Within PBEsol, AlCsSe₂ [C2/c] is found to have a volume of 33.3 Å³/atom.
WPt4 [I4/m] was studied in PET-MAD-S 1.6 (machine-learned potential), where its volume equals 15.2 Å³/atom.